Computed values

Calculations on Sn<sub>3</sub>C<sub>2</sub>Ge in I-4m2 (uniaxial strain ∥ [110]: +0.75%) with DFT-PBE yield a theoretical bandgap of 0.00 eV.